NH2/NH-terminated β-Si3N4(10-10) with 4.5 NH2 nm⁻² and 4.5 NH nm⁻², surface N atom (bonded to 2 H and Si, and to Hf of the adsorbate; donating an H bond to N; level with the adsorbate-free surface's top heavy atom; one of 2 alike) beside intact adsorbed Hf(NMe2)4, areal coverage of 0.76 per square nanometer / HSE06 ΔSCF on r2SCAN+rVV10 geometries (remark: its lab check passed, but had no case like this) / N 1s core ionization energy (relative to the vacuum level of the surface with no adsorbate, calibrated using one experimental peak) 402.37 eV / ΔEB(N 1s) relative to the substrate line 0.96 eV
monoclinic HfO2 with a fluorinated (001) face carrying bridging fluorine at an areal density of 7.6 nm⁻², N atom (bonded to 2 C and Si, and to Hf of the surface) of intact adsorbed SiMe3(NMe2), areal coverage of 0.95 per square nanometer / r2SCAN ΔSCF on r2SCAN+rVV10 geometries (remark: its lab check passed, but had no case like this; one of several forms of this termination; the surface is metastable, as it has a lower form) / N 1s core ionization energy (relative to the vacuum level of the surface with no adsorbate, calibrated using one experimental peak) 404.64 eV